Calculated properties

Compound & Space group & Functional & V/N [A^3/atom] \\
\hline
CdBON & R-3c, No. 167 & r2SCAN & 10.8 \\
Zr$_{4}$SrN$_{5}$ & C2/m, No. 12 & r2SCAN & 13.0 \\